Calculated properties

compound  symmetry  system  theory  calculated bandgap [eV]
Ta2CuCS2  No. 156  -  PBEsol  0.00
C2H4N2S2  No. 14  under an applied pressure of 3 GPa  GW (G0W0 from r²SCAN)  3.84